First-principles data

Ca2RhIn6 (P-3m1, No. 164)
functional: DFT-r2SCAN
L*: 81
colour parameter a*: 3
b* (CIELAB color): 2
C* (CIELAB color): 4

Ba2NiRhIn6 (R-3m, No. 166)
functional: DFT-r2SCAN
L*: 80
colour parameter a*: 2
b* (CIELAB color): 1
C* (CIELAB color): 2

BaAg2Ga2 (I4/mmm, No. 139)
functional: DFT-r2SCAN
L*: 82
colour parameter a*: 1
b* (CIELAB color): 4
C* (CIELAB color): 4

Ru2RhGa3 (Cmmm)
functional: DFT-r2SCAN
L*: 70
colour parameter a*: -5
b* (CIELAB color): -3
C* (CIELAB color): 6

Eu2ZnP2 (Cmc21, No. 36)
functional: DFT-r2SCAN
L*: 63
colour parameter a*: -1
b* (CIELAB color): -5
C* (CIELAB color): 5

LaYAsTe (R3m)
functional: r²SCAN+rVV10
L*: 58
colour parameter a*: -4
b* (CIELAB color): -6
C* (CIELAB color): 7

Sr2RhCu (Amm2, No. 38)
functional: DFT-r2SCAN
L*: 74
colour parameter a*: 2
b* (CIELAB color): 2
C* (CIELAB color): 3

HfNbCAs (P-3m1, No. 164)
functional: DFT-r2SCAN
L*: 75
colour parameter a*: 4
b* (CIELAB color): 3
C* (CIELAB color): 5